| formula | space group | system | method | remark | ΔE$_{f}$ [eV] |
|---|---|---|---|---|---|
| orthorhombic Sc$_{4}$BiSe$_{3}$ (scandium bismuth selenide) | Pmmm, orthorhombic | neutral native selenium interstitial ($\mathrm{Se_{i}}$), 32-atom host supercell, chemical potentials taken from the elemental phases | PBEsol | - | 1.7 |
| Nb4B2SnS | P-6m2 | neutral S vacancy, 32-atom cell, from the pure elements | r2SCAN | - | 3.9 |
| monoclinic Sc$_{3}$Rh$_{7}$P$_{4}$ (scandium rhodium phosphide) | C2/m, monoclinic | neutral vacancy on the scandium sublattice ($\mathrm{V_{Sc}}$) (14-fold site), 28-atom host supercell, chemical potentials taken from the elemental phases | GAM | doubtful: it includes the strain energy of another functional's geometry | 3.0 |
| tetragonal intermetallic V$_{8}$Rh | I4/mmm, tetragonal | neutral vacancy on the vanadium sublattice ($\mathrm{v_{V}}$) (next to 2 Rh and 6 V), 27-site supercell, μ_Rh at the Rh-rich limit | r2SCAN+rVV10+SOC | doubtful: it includes the strain energy of another functional's geometry | 3.0 |
| trigonal CaZnGe (calcium zinc germanide) | P31m, trigonal | neutral zinc-on-germanium antisite defect ($\mathrm{Zn_{Ge}}$) (3-fold site), 27-atom host supercell, chemical potentials taken from the elemental phases | PBEsol | - | 1.3 |
| tetragonal intermetallic HfZrGa$_{6}$ | P4/mmm, tetragonal | neutral vacancy on the gallium sublattice ($\mathrm{V_{Ga}}$) (next to 8 Ga and 4 Hf), 32-atom host supercell, chemical potentials taken from the elemental phases | HSE06 | doubtful: it includes the strain energy of another functional's geometry | 0.1 |
| Ag2CdI4 | I-42m | neutral I vacancy, 35-atom cell, from the pure elements | PET-MAD-S 1.6+D3(BJ) (machine-learned potential) | - | 2.8 |
| tetragonal intermetallic Hf$_{4}$InGa | P4/mcc, tetragonal | neutral native indium interstitial ($\mathrm{In_{i}}$), 24-atom host supercell, chemical potentials taken from the elemental phases | HSE06 | doubtful: it includes the strain energy of another functional's geometry | 3.6 |